the reaction MoO2Cl2* → MoOCl2* + O* on Mo(111) by optB88-vdW//rev-vdW-DF2 (remark: the same calculation in rev-vdW-DF2 missed its lab check; it probably has a faster way to split) -> E_a from the adsorbed reactant 0.50 eV, apparent activation energy relative to the gas-phase reactant -5.55 eV
dissociation of adsorbed CH₃CHCH into CH₂CHCH* and H* on Al-terminated θ-CuAl₂(001) by rev-vdW-DF2 (remark: this method missed its lab check) -> E_a from the adsorbed reactant 1.22 eV